Simulation summary

MACE-MPA-0 (machine-learned potential) gives orthorhombic CrCS in #31 (+0.8% biaxial strain in the (001) plane) (remark: doubtful: it relaxed to a cell whose proportions differ from the given one's by over 8%) a total energy per atom referenced to zero strain of 0.658 meV/atom and a mean in-plane stress (negative in compression) of 1.044 GPa.

CHGNet 0.3.0 (machine-learned potential) gives a sheet of CrTe2 (+2% uniaxial strain in its plane, at right angles to a shortest lattice vector) a total energy per atom referenced to zero strain of 0.537 meV/atom and a 2D uniaxial stress σ (positive in tension) of 0.207 N/m.

DFT (r2SCAN) gives w-AlN (-1.5% uniaxial strain along [11-20]) (remark: doubtful: it includes the strain energy of another functional's geometry) a total energy per atom referenced to zero strain of 0.118 meV/atom.

MACE-MPA-0+D3(BJ) (machine-learned potential) predicts that PI3 in R-3 (-0.5% uniaxial strain along [1-100]) (remark: doubtful: it relaxed to a cell whose proportions differ from the given one's by over 8%) has a total energy per atom referenced to zero strain of 0.105 meV/atom and a uniaxial normal stress (compression negative) of -0.214 GPa.

vdW-DF-cx gives monoclinic Ti₃WO₈ in #10 (+1.5% shear strain between [010] and [001]) a total energy per atom referenced to zero strain of 0.820 meV/atom and a shear stress component of 1.644 GPa.

revPBE+D3 predicts that antifluorite Li₂Te (-4.5% uniaxial strain along [001]) has a total energy per atom referenced to zero strain of 5.311 meV/atom and a uniaxial normal stress (compression negative) of -1.685 GPa.

PET-MAD-S 1.6 (machine-learned potential) predicts that MgZn4O5 in Imm2 (+1.2% uniaxial strain along [010]) has a total energy per atom referenced to zero strain of 0.616 meV/atom and a uniaxial normal stress (compression negative) of 1.349 GPa.

SevenNet-0 (machine-learned potential) gives hexagonal GaP (+1.6% biaxial strain in the (10-10) plane) a total energy per atom referenced to zero strain of 4.054 meV/atom and a mean in-plane stress (negative in compression) of 1.948 GPa.

DFT (r2SCAN) predicts that Ca2SnO4 in Pbam (-1% uniaxial strain along [001]) has a total energy per atom referenced to zero strain of 0.899 meV/atom and a uniaxial normal stress (compression negative) of -2.230 GPa.

PET-OMat-S (machine-learned potential) predicts that trigonal NbTaC in #164 (-0.75% biaxial strain in the (11-20) plane) has a total energy per atom referenced to zero strain of 2.233 meV/atom and a mean in-plane stress (negative in compression) of -3.500 GPa.

PET-OMAD-S (machine-learned potential) gives osbornite (TiN) (-2% biaxial strain in the (001) plane) a total energy per atom referenced to zero strain of 16.35 meV/atom and a mean in-plane stress (negative in compression) of -14.67 GPa.

PET-MAD-S 1.6 (machine-learned potential) gives rutile TiO2 in P42/mnm (+1.5% biaxial strain in the (110) plane) a total energy per atom referenced to zero strain of 8.142 meV/atom and a mean in-plane stress (negative in compression) of 8.185 GPa.

MACE-MPA-0 (machine-learned potential) gives monoclinic Ga₂InScN₄ in #6 (+3% uniaxial strain along [100]) a total energy per atom referenced to zero strain of 6.659 meV/atom and a uniaxial normal stress (compression negative) of 5.410 GPa.

PW91 gives tetragonal TiBaO₃ in #99 (+1.6% biaxial strain in the (100) plane) (remark: doubtful: it includes the strain energy of another functional's geometry) a total energy per atom referenced to zero strain of -8.072 meV/atom.

PET-OMAD-S (machine-learned potential) gives monoclinic GaIn₃Cu₄O₈ in #10 (+1% uniaxial strain along [100]) a total energy per atom referenced to zero strain of 0.563 meV/atom and a uniaxial normal stress (compression negative) of 1.387 GPa.

DFT-PBE predicts that MgZn2S2Se in P3m1 (-3% biaxial strain in the (0001) plane) has a total energy per atom referenced to zero strain of 16.29 meV/atom and a mean in-plane stress (negative in compression) of -3.938 GPa.